Computed values

We ran SevenNet-0 (machine-learned potential) on Cs2AuBr [R-3m] and found that its average volume per atom is 51 A^3/atom.
When tetragonal Cu<sub>2</sub>HgSiS<sub>4</sub> [I-42m] is calculated with DFT-PBEsol, the direction-averaged hole mass m<sub>h</sub> (harmonic mean) is 0.326 m₀, the VRH shear modulus G is 30.42 GPa, the E<sub>Hill</sub> is 81.54 GPa, the elastic constant C<sub>11</sub> is 112.8 GPa and the elastic constant C<sub>12</sub> is 75.39 GPa.
When LaPtAsO6 [P312] (on the lattice of LaPtSbO6) is calculated with DFT-HSE06, the computed minimum vertical band gap is 3.825 eV.
When trigonal RbAu<sub>3</sub>Te<sub>2</sub> [P-3m1] is calculated with DFT-PBEsol, the effective mass of electrons is 0.62 m₀.